Simulation summary

PET-OMat-S (machine-learned potential) run on InGa2BP4 [R3m] finished: minimum optical phonon frequency ω_min at the Γ point (imaginary modes negative) = 49.28 cm-1
MACE-MPA-0 (machine-learned potential) run on orthorhombic TaNbV2N4 [#25] finished: heat of formation = -0.9 eV per atom
DFT (LDA) run on Co2NiIn3 [C2/m] (remark: doubtful: it includes the strain energy of another functional's geometry) finished: heat of formation = 0.2 eV per atom
r2SCAN+D3(BJ)+SOC run on monoclinic Sc3In3Ga2N8 [#10], +2.4% biaxial strain in the (010) plane finished: volume per atom = 12 Å3/atom
DFT-HSE06 run on W2TaNbC4 [Pmmm], on the lattice of Ti2TaNbC4 finished: calculated bandgap = 0.0 eV
DFT-HSE06 run on Na2CaMgAs2 [P-4m2] finished: heat of formation = -0.8 eV per atom
DFT (LDA) run on tetragonal AuAlS2 [#140] finished: density of states within about 0.2 eV of the Fermi energy = 0.187 states/eV per atom
DFT-HSE06 run on monoclinic CaC2N2Se2 [#15] (remark: doubtful: the cell may not be fully relaxed; without LO-TO splitting) finished: highest optical phonon frequency at Γ = 2122 cm-1